DFT results

We ran rev-vdW-DF2 on the band of the antisymmetric N-C stretch of CH3 bonded to N (mixed with the rock of CH3 bonded to N; the 3rd highest in wavenumber of 3 such; one mode per cell) at the reacting site after the step Hf-O-H* + SiH(NMe2)3 → Hf-O-SiH(NMe2)2* + HNMe2 (earlier: HfCl4 binds at O-H and loses Cl as HCl, then H2O replaces the grafted group's Cl with OH, releasing HCl (three times)) on α-cristobalite SiO2(101) surface with 4.9 single silanol groups per nm² (lateral cell size 1.6 nm²) (remark: such values missed their lab check in r2SCAN+rVV10; the product may have lower forms) and found that its ω_harm is 1035 cm⁻¹.